{"compound": "hexagonal SrBe₃O₄", "space_group": "P-62c", "method": "derived from our DFT code (r2SCAN), and from the RPA on the lowest face (on RPBE's orbitals, with r2SCAN's relaxation)", "Griffith toughness by the RPA [MPa √m]": 0.65}
{"compound": "cubic perovskite SrTiO₃", "method": "derived from VASP (r2SCAN), and from the RPA on the lowest face (on RPBE's orbitals, with r2SCAN's relaxation)", "Griffith toughness by the RPA [MPa √m]": 0.87}
{"compound": "anti-K2NiF4-type Ca₄As₂O", "method": "derived from our DFT code (r2SCAN), and from the RPA on the lowest face (on RPBE's orbitals, with r2SCAN's relaxation)", "Griffith toughness by the RPA [MPa √m]": 0.4}
{"compound": "cubic ZrRuTe", "space_group": "F-43m", "method": "derived from our DFT code (r2SCAN), and from the RPA on the lowest face (on RPBE's orbitals, with r2SCAN's relaxation)", "Griffith toughness by the RPA [MPa √m]": 0.75}
{"compound": "rock-salt CaO", "space_group": "Fm-3m", "method": "derived from our DFT code (r2SCAN+rVV10), and from the RPA on the lowest face (on RPBE's orbitals, with r2SCAN+rVV10's relaxation)", "Griffith toughness by the RPA [MPa √m]": 0.59}
{"compound": "rhombohedral BiAlO3", "space_group": "R3c", "method": "derived from our DFT code (r2SCAN+rVV10), and from the RPA on the lowest face (on RPBE's orbitals, with r2SCAN+rVV10's relaxation)", "Griffith toughness by the RPA [MPa √m]": 0.59}
{"compound": "cubic BaSnO₃", "method": "derived from our DFT code (r2SCAN), and from the RPA on the lowest face (on RPBE's orbitals, with r2SCAN's relaxation)", "Griffith toughness by the RPA [MPa √m]": 0.83}
{"compound": "VMnFeSi", "space_group": "F-43m", "method": "derived from our DFT code (r2SCAN), and from the RPA on the lowest face (on RPBE's orbitals, with r2SCAN's relaxation)", "Griffith toughness by the RPA [MPa √m]": 1.60}
{"compound": "orthorhombic CuScHf₂N₄", "space_group": "Cmmm", "method": "derived from our DFT code (r2SCAN), and from the RPA on the lowest face (on RPBE's orbitals, with r2SCAN's relaxation)", "Griffith toughness by the RPA [MPa √m]": 0.94}